Simulation summary

We ran GGA-PBEsol on ordered PbZr<sub>0.5</sub>Ti<sub>0.5</sub>O<sub>3</sub> (I4mm) (remark: doubtful: the cell and its end members may not have kept one structure) and found that its energy of mixing from PbTiO3 and PbZrO3 in the P4mm structure is 4.032 meV/atom.